Computed values

Formula & Case & Method & Remark & Result \\
\hline
amorphous SiO2 with 4.1 OH per nm² & N atom (in C8H20HfN2; bonded to 2 C and Hf; one of 2 alike) of the adsorbed product of the step O-H* + O-Hf(NEt2)3* → (O)2Hf(NEt2)2* + HNEt2 (earlier: Hf(NEt2)4 binds at O-H and loses NEt2 as HNEt2), coverage 0.69 per nm² & PBEsol ΔSCF on r2SCAN+rVV10 geometries & not checked against measurements; one small patch, and a learned potential made the glass; the surface is metastable, as it has a lower form; the product may have lower forms & nitrogen 1s core-electron binding-energy shift relative to N bonded to 2 C and Hf in gaseous Hf(NEt2)4 0.13 eV \\
bare monoclinic-phase HfO2 (001) substrate & N atom (in C3H10NSi; bonded to H and Si, and to 2 Hf of the surface) of reacted SiMe3(NHSiMe3) (split into C3H10NSi (on Hf) and C3H9Si (on O)), coverage 0.95 × 10¹⁴ cm⁻² & PBEsol ΔSCF on r2SCAN+rVV10 geometries & not checked against measurements; the surface is metastable, as it has a lower form; other products may be lower & N 1s core-level shift with respect to N with H and 2 Si neighbors in free SiMe3(NHSiMe3) -0.34 eV \\